Simulation summary

InLiO2 (space group No. 141)
functional: r²SCAN
electronic contribution to the dielectric constant: 3.96
ε0 − ε∞: 17.8
RI: 1.99
linear birefringence: 0.003
R (below Eg): 0.110
clamped-ion polarisability: 5.17 Å³ per formula unit

weberite-type La3NbO7 (space group No. 62)
functional: r²SCAN
electronic contribution to the dielectric constant: 4.58
ε0 − ε∞: 27.3
RI: 2.14
linear birefringence: 0.037
R (below Eg): 0.132
clamped-ion polarisability: 21.6 Å³ per formula unit

AgInS4Si (space group No. 82)
functional: r²SCAN
electronic contribution to the dielectric constant: 5.41
ε0 − ε∞: 3.25
RI: 2.33
linear birefringence: 0.011
R (below Eg): 0.159
clamped-ion polarisability: 24.1 Å³ per formula unit

AlGa3O6 (space group No. 2)
functional: r²SCAN
electronic contribution to the dielectric constant: 3.55
ε0 − ε∞: 6.78
RI: 1.89
linear birefringence: 0.031
R (below Eg): 0.094
clamped-ion polarisability: 11.2 Å³ per formula unit

F4Mn (space group No. 14)
functional: r2SCAN+U+rVV10 and HSE06
electronic contribution to the dielectric constant: 2.71
ε0 − ε∞: 2.06
RI: 1.65
linear birefringence: 0.111
R (below Eg): 0.060
clamped-ion polarisability: 5.07 Å³ per formula unit

Cl6InNa3 (space group No. 163)
functional: r2SCAN and r2SCAN+rVV10
electronic contribution to the dielectric constant: 2.62
ε0 − ε∞: 2.79
RI: 1.62
linear birefringence: 0.018
R (below Eg): 0.056
clamped-ion polarisability: 20.8 Å³ per formula unit

GdLu3S6 (space group No. 11)
functional: HSE06
electronic contribution to the dielectric constant: 6.14
RI: 2.48
linear birefringence: 0.040
R (below Eg): 0.180
clamped-ion polarisability: 33.5 Å³ per formula unit

ClHoO4W (space group No. 12)
functional: r²SCAN
electronic contribution to the dielectric constant: 3.38
ε0 − ε∞: 5.21
RI: 1.84
linear birefringence: 0.095
R (below Eg): 0.087
clamped-ion polarisability: 12.7 Å³ per formula unit